We ran GGA-PBE on the (11-20) surface of MgCdTe2 (space group R3m) (4.6 Å film) and found that its surface energy σ is 0.21 J m⁻².
We ran PET-OMAD-S (machine-learned potential) on a Si atom occupying an Al lattice site in B2 AlRu (1 out of 16) and found that its substitution energy is -0.65 eV.
When the (010) SiO₂ surface (space group #33) (7.1 Å thick film) is calculated with GGA-PBE, the valence band maximum below the vacuum level is 8.04 eV. In the lab, SiO2 (amorphous) shows an ionisation energy of 9.4 eV.
We ran PBE0@PBE on the (100) Sn₂CdO₃ surface (space group #12) (9.1 Å thick film) and found that its theoretical band gap is 3.04 eV.
When a sheet of tetragonal FeTe (space group P4/nmm) (1 layer) is calculated with PBE+D3(BJ), the average distance from each atom to its closest neighbor is 2.549 Å, the thickness t measured between outermost atomic centres is 3.694 Å and the cell parameter a is 3.575 Å.
When Sc₂S₂Se (space group #119) is calculated with DFT-LDA (remark: doubtful: the gap is so narrow that the bands may be inverted), the electron effective mass m* is 0.21 m_e.
We ran GGA-PBE on a Ba atom occupying a K lattice site (14-fold site) in K₂H₄PN (space group #6) (1 out of 8) and found that its cell parameter a is 5.578 Å, its b-axis length is 4.289 Å, its cell length c is 6.378 Å, its mean dopant-site bond length (CN = 14) is 3.343 Å and its ΔV/V (per-atom volumes) is 0.296 %.
When In3Al2P5 (space group I-4m2) is calculated with GGA-PBEsol, the lowest optical phonon frequency at Γ (imaginary shown as negative) is 54.13 cm^-1.